Simulation summary

Q: What does r²SCAN give for Ir2HfMg (P4/mmm)?
A: The average Bader volume per Mg atom is 5.0 Å^3, the average Bader volume per Hf atom is 11.6 Å^3 and the average Bader volume per Ir atom is 23.9 Å^3.

Q: What does r2SCAN+U give for CmTiO3 (Pnma)?
A: The average Bader volume of Cm is 16.4 Å^3, the average Bader volume per Ti atom is 7.8 Å^3 and the average Bader volume per O atom is 12.2 Å^3.

Q: What does r2SCAN+rVV10 give for antifluorite K2PtCl6 (Fm-3m)?
A: The average Bader volume per K atom is 21.1 Å^3, the average Bader volume per Pt atom is 14.1 Å^3 and the average Bader volume per Cl atom is 28.2 Å^3.

Task: estimate the r²SCAN result for La5Si2Bi (I4/mcm).
Answer: average Bader volume per La atom 28.4 Å^3, average Bader volume per Si atom 30.3 Å^3 and average Bader volume per Bi atom 44.9 Å^3